Computed values

r²SCAN predicts that AgGaTeS (I2$_{1}$2$_{1}$2$_{1}$) (keeping the AgInTeS lattice) has an average distance from each atom to its closest neighbor of 2.559 Å and an average Ga-site bond length (4 nearest neighbors) of 2.538 Å.

r²SCAN predicts that In2Ga3As2Sb3 (R3m) (+1.6% biaxial strain in the (0001) plane, other dimensions held) has an average distance from each atom to its closest neighbor of 2.633 Å, a shortest In nearest-neighbour distance of 2.667 Å and a largest In–ligand distance in the first coordination shell of 2.839 Å.

r²SCAN predicts that RuCu$_{3}$Al$_{3}$ (R3m) (+2% [11$\bar{2}$0] uniaxial strain, lateral dimensions fixed) has an average distance from each atom to its closest neighbor of 2.563 Å, a shortest Ru nearest-neighbour distance of 2.565 Å and a largest Ru–ligand distance in the first coordination shell of 2.816 Å.

HSE predicts that ZnGa$_{2}$S$_{2}$TeSe (P1) (+1.6% [001] uniaxial strain, lateral dimensions fixed) has an average distance from each atom to its closest neighbor of 2.381 Å, a shortest Ga nearest-neighbour distance of 2.314 Å and a largest Ga–ligand distance in the first coordination shell of 2.604 Å.

r²SCAN gives Li$_{2}$Lu$_{2}$Pd$_{2}$SnSi (R3m) (keeping the Li$_{2}$Lu$_{2}$Pd$_{2}$SiGe lattice) an average distance from each atom to its closest neighbor of 2.683 Å and an average Sn-site bond length (8 nearest neighbors) of 2.787 Å.

r²SCAN gives Cd4PbS3Te2 (Cm) (on the lattice of Cd4HgS3Te2) an average distance from each atom to its closest neighbor of 2.606 Å and an average Pb-site bond length (4 nearest neighbors) of 2.997 Å.

r²SCAN gives PdTe2 (P-3m1) (+2.25% shear strain between [0001] and [1-100]) an average distance from each atom to its closest neighbor of 2.708 Å, a shortest Te nearest-neighbour distance of 2.708 Å and a largest Te–ligand distance in the first coordination shell of 2.726 Å.

r²SCAN predicts that Zr$_{5}$W$_{4}$ (I4/mmm) (keeping the Nb$_{5}$W$_{4}$ lattice) has an average distance from each atom to its closest neighbor of 2.710 Å and a first-shell ⟨d⟩ at the Zr site of 2.990 Å.

r²SCAN gives BaSrTi$_{2}$O$_{6}$ (P4/mmm) (keeping the BaSrZr$_{2}$O$_{6}$ lattice) an average distance from each atom to its closest neighbor of 2.261 Å and an average Ti-site bond length (6 nearest neighbors) of 2.089 Å.

HSE gives scheelite ZrGeO$_{4}$ ([100]–[001] shear strain: +6.75%) an average distance from each atom to its closest neighbor of 1.826 Å, a shortest O nearest-neighbour distance of 1.766 Å and a largest O–ligand distance in the first coordination shell of 1.770 Å.

r2SCAN+rVV10 gives TiMoReS$_{6}$ (P3m1) (keeping the TiMoReSe$_{6}$ lattice) an average distance from each atom to its closest neighbor of 2.447 Å and an average S-site bond length (3 nearest neighbors) of 2.448 Å.

r2SCAN+D3(BJ) gives C26H12Br4GaS14 (P21/m) (+1.6% biaxial strain in the (001) plane, other dimensions held) an average distance from each atom to its closest neighbor of 1.425 Å, a shortest Br nearest-neighbour distance of 2.334 Å and a largest Br–ligand distance in the first coordination shell of 2.346 Å.

HSE gives Rb$_{4}$In$_{4}$As$_{3}$P (P1) (keeping the K$_{4}$In$_{4}$As$_{3}$P lattice) an average distance from each atom to its closest neighbor of 2.881 Å and an average Rb-site bond length (4 nearest neighbors) of 3.361 Å.

GGA-PBEsol predicts that InGaAsSb (Pmmn) (keeping the InAlAsSb lattice) has an average distance from each atom to its closest neighbor of 2.819 Å and an average Ga-site bond length (8 nearest neighbors) of 2.945 Å.

r²SCAN predicts that CaTeO3 (P21/c) (on the lattice of SrTeO3) has an average distance from each atom to its closest neighbor of 1.984 Å and an average Ca-site bond length (7 nearest neighbors) of 2.579 Å.

r²SCAN gives Sr$_{3}$Ga$_{3}$Si$_{2}$SbO$_{14}$ (P321) (keeping the Ba$_{3}$Ga$_{3}$Si$_{2}$SbO$_{14}$ lattice) an average distance from each atom to its closest neighbor of 1.866 Å and an average Sr-site bond length (8 nearest neighbors) of 2.764 Å.

HSE06+D3 gives GeSe$_{2}$ (P2$_{1}$/c) (keeping the SiSe$_{2}$ lattice) an average distance from each atom to its closest neighbor of 2.358 Å and an average Ge-site bond length (4 nearest neighbors) of 2.360 Å.

GGA-PBEsol gives NbFe2Au8 (C2/m) (on the lattice of NbFe2Pd8) an average distance from each atom to its closest neighbor of 2.621 Å and an average Au-site bond length (12 nearest neighbors) of 2.733 Å.

r²SCAN predicts that PbCdSeTe (P$\bar{4}$m2) (keeping the HgCdSeTe lattice) has an average distance from each atom to its closest neighbor of 2.684 Å and an average Pb-site bond length (4 nearest neighbors) of 2.892 Å.

HSE predicts that Ca2NiN2 (I4/mmm) (+2.4% shear strain between [001] and [110]) has an average distance from each atom to its closest neighbor of 2.032 Å, a shortest Ca nearest-neighbour distance of 2.460 Å and a largest Ca–ligand distance in the first coordination shell of 2.528 Å.

r²SCAN gives Tl2PBi (I-42d) (+1.5% shear strain between [001] and [110]) an average distance from each atom to its closest neighbor of 2.725 Å, a shortest Tl nearest-neighbour distance of 2.646 Å and a largest Tl–ligand distance in the first coordination shell of 2.975 Å.

GGA-PBEsol gives KNi$_{2}$IO$_{6}$ (R3) (remark: not the ground state; doubtful) an average distance from each atom to its closest neighbor of 1.995 Å and an average K-site bond length (6 nearest neighbors) of 2.542 Å.

GGA-PBEsol gives Ti3Co3RuAl (C2221) (+6.75% shear strain between [100] and [010]) an average distance from each atom to its closest neighbor of 2.460 Å, a shortest Co nearest-neighbour distance of 2.429 Å and a largest Co–ligand distance in the first coordination shell of 3.006 Å.

GGA-PBEsol predicts that CoPt (P$\bar{3}$m1) ((0001)-plane biaxial strain: +1%, cell clamped out of plane) has an average distance from each atom to its closest neighbor of 2.512 Å, a shortest Co nearest-neighbour distance of 2.406 Å and a largest Co–ligand distance in the first coordination shell of 2.686 Å.